La5Ni3Ga2Si3BrF in R3m, rhombohedral
functional: r²SCAN+rVV10
remark: the magnetic order is undecided
largest local moment: 0.22 μB
μ0M: 0.03 T
abs(P(EF)): 7 %

lutetium tungsten oxide LuWO4 in P2/c, monoclinic
functional: r²SCAN+U
largest local moment: 0.40 μB
μ0M: 0.00 T
energy gain of the FM state over the most stable alternative spin configuration: -2 meV per magnetic atom

CoGeO4 in I4_1md, tetragonal
functional: r2SCAN
largest local moment: 0.65 μB
μ0M: 0.22 T
abs(P(EF)): 100 %
energy gain of the FM state over the most stable alternative spin configuration: 10.6 meV per magnetic atom

BaLaMgRuO6 in I-4, tetragonal
functional: r2SCAN
largest local moment: 1.54 μB
μ0M: 0.00 T
energy gain of the FM state over the most stable alternative spin configuration: -32 meV per magnetic atom

intermetallic ZrNbFe3Rh in P-6m2, hexagonal
functional: r2SCAN
largest local moment: 2.70 μB
μ0M: 0.02 T
abs(P(EF)): 5 %
energy gain of the FM state over the most stable alternative spin configuration: -52.7 meV per magnetic atom

Co2Ni3 in P4132
functional: r2SCAN
largest local moment: 1.96 μB
μ0M: 1.26 T
abs(P(EF)): 73 %
energy gain of the FM state over the most stable alternative spin configuration: 145 meV per magnetic atom
experiment: Ni0.6Co0.4 (alloy, fcc, Fm-3m): saturation magnetisation 1.16 T